| Formula | Symmetry | Case | Theory | Result |
|---|---|---|---|---|
| rhombohedral SrMg2Rh | R3m | neutral Rh-on-Mg antisite (site 2 of 2), 32-atom cell | HSE06 hybrid DFT | density of states N(E) averaged over approximately EF ± 0.4 eV 0.445 states/eV per atom |
| trigonal Ti10Sn7 | P-31m | Mo dopant on a Ti site (14-fold site), 1 in 20 | optB88-vdW | density of states N(E) averaged over approximately EF ± 0.4 eV 0.868 states/eV per atom |
| trigonal TiNbWN3 | P3m1 | neutral Nb-on-Ti antisite, 24-atom cell | WC | density of states N(E) averaged over approximately EF ± 0.4 eV 0.207 states/eV per atom |
| tetragonal TaRh4Al5 | P4/mmm | Ge dopant on an Al site (site 1 of 3), 1 in 20 | GGA-PBEsol | density of states N(E) averaged over approximately EF ± 0.4 eV 0.372 states/eV per atom |
| trigonal Ta4Cr2C3 | P3m1 | - | GAM | density of states N(E) averaged over approximately EF ± 0.4 eV 0.437 states/eV per atom |
| Ir2Co3 | I4/mmm | - | DFT-LDA | density of states N(E) averaged over approximately EF ± 0.4 eV 1.298 states/eV per atom; spin polarization ratio near the Fermi energy -22.20 %; maximum local spin moment 1.598 Bohr magnetons |
| cubic Sr2HfAlO6 | Fm-3m | - | r²SCAN-L | density of states N(E) averaged over approximately EF ± 0.4 eV 0.497 states/eV per atom |
| monoclinic Ti3RhCo5Ir3 | P2/m | - | HSE12s | density of states N(E) averaged over approximately EF ± 0.4 eV 0.506 states/eV per atom |